Calculated properties

crystal & space group & system & functional & remark & result \\
\hline
Ti3Ge & Pm-3n & - & hybrid DFT (HSE06) & - & N(E) within ~0.2 eV of E_F 1.167 states/eV per atom \\
AgPt3 & Pmmm & - & hybrid DFT (HSE06) & - & N(E) within ~0.2 eV of E_F 0.712 states/eV per atom \\
Zr2Mo3Al & R-3m & on the lattice of Zr2V3Al & BEEF-vdW & - & N(E) within ~0.2 eV of E_F 0.788 states/eV per atom \\
Ba2CdO3 & P-3m1 & - & DFT (PBEsol) & - & volume 17.8 Å³/atom \\
CsAuSe & Cmcm & - & hybrid DFT (HSE06) & - & calculated smallest direct gap 2.797 eV \\
Ru3ZnAl4 & Pmmm & - & PET-MAD-S 1.6 (machine-learned potential) & - & lowest Γ-point phonon frequency excluding acoustic modes (imaginary reported as negative) 111.5 cm⁻¹ \\
BaPtCu & P-6m2 & at the lattice parameters of BaPtZn & DFT (r2SCAN) & - & basal-plane ρ_e-ph at 300 K 9.864 μΩ cm; phonon contribution to the c-axis resistivity at 300 K 33.82 μΩ cm; dimensionless electron–phonon coupling λ_el-ph 0.166; electron MFP at 300 K 16.46 nm \\
SiBr2Cl & C2/m & at 2 GPa & BEEF-vdW & without LO-TO splitting & ω_max(Γ) 580 cm⁻¹ \\